{"formula": "Si on Al's site near the interface of amorphous Al2O3 on amorphous InGaZn4O7", "case": "0.8 Å into the amorphous Al2O3 from interface 1, at a site bonded to 4 O", "xc": "r2SCAN", "remark": "one site in one model; shallow levels aren't counted", "stable charge across the gap of amorphous InGaZn4O7 [e]": 1}